Simulation summary

[r²SCAN] NbV3Mo2Al2 (#5): DOS near EF (about ±0.4 eV) = 1.089 states/eV per atom, energy relative to the composition-weighted average of V2MoAl and Nb2MoAl in their Ama2 forms = 12.10 meV atom⁻¹
[HSE] YCo2Si2 (#139), (100) surface, d_slab = 11.5 Å: DOS near EF (about ±0.2 eV) = 0.359 states/eV per atom
[r²SCAN] Y5Si3 (#193), hafnium incorporated on the yttrium sublattice (Hf_{Y}) (8-fold site), on 1 of 20 sublattice sites: DOS near EF (about ±0.4 eV) = 0.597 states/eV per atom
[rVV10] TiMoSe4 (Cm), sheet, 3 layers: WF = 5.75 eV